With r²SCAN, we obtain for the monoclinic F1 O1 Rh1 (1 0 1̄) surface in P2₁/c a surface energy γ of 1.33 J m⁻². With r²SCAN, we obtain for the (101) surface of CaAu12Pb3Bi2 in Imm2 a surface energy γ of 0.67 J m⁻². With r²SCAN+rVV10, we obtain for the cubic Li1 Mg1 Pd1 Sn1 (1 0 0) surface in F4̄3m a surface energy γ of 1.23 J m⁻². Calculations on the tetragonal Co2 Cs1 P2 (0 0 1) surface in I4/mmm (spin polarisation off) with GGA-PBE yield a surface energy γ of 0.22 J m⁻².